Task: estimate the r2SCAN result for ZnO:Mo (P63mc, [Mo] = 2.6×10²¹ cm⁻³, 6.25% of Zn sites) (periodic array of neutral dopants, at the undoped r2SCAN lattice, site symmetry 3m) (remark: not checked against measurements).
Answer: interatomic distance from Mo averaged over its first nearest neighbors (1NN) 2.029 Å, shortest Mo nearest-neighbor distance 2.023 Å, maximum Mo–ligand bond length 2.045 Å, displacement of the Mo atom from its ideal lattice site 0.25 Å, net magnetisation per impurity atom 2.93 Bohr magnetons and average nearest-neighbor distance of the replaced atom in the undoped crystal 1.973 Å